{"formula": "Pt₃Zn₃AlSi", "sg": "Amm2", "xc": "PBE", "mass per unit volume [g/cm3]": 11.69, "⟨dNN⟩ [Å]": 2.548, "cell length a [Å]": 3.970, "lattice constant b [Å]": 8.143, "lattice parameter c [Å]": 7.349, "average Si-site bond length (10 nearest neighbors) [Å]": 2.720}
{"formula": "CrWCN", "sg": "P3m1", "xc": "PBEsol", "mass per unit volume [g/cm3]": 11.86, "⟨dNN⟩ [Å]": 2.081, "cell length a [Å]": 2.803, "lattice parameter c [Å]": 5.388, "average Cr-site bond length (6 nearest neighbors) [Å]": 2.066}
{"formula": "CaSrO₂", "sg": "P4/mmm", "xc": "PBEsol", "mass per unit volume [g/cm3]": 3.842, "⟨dNN⟩ [Å]": 2.428, "cell length a [Å]": 4.594, "lattice parameter c [Å]": 3.270, "average Sr-site bond length (4 nearest neighbors) [Å]": 2.297}
{"formula": "WMoS₄", "sg": "P3̄m1", "xc": "rev-vdW-DF2", "mass per unit volume [g/cm3]": 6.294, "⟨dNN⟩ [Å]": 2.413, "cell length a [Å]": 3.170, "lattice parameter c [Å]": 24.75, "average S-site bond length (3 nearest neighbors) [Å]": 2.413}